When a (001)-oriented Co1 Ge1 Ir1 Si1 surface [P2<sub>1</sub>] (9.6 Å thick film) is calculated with DFT (PBE), the E<sub>vac</sub> − E<sub>F</sub> is 4.72 eV.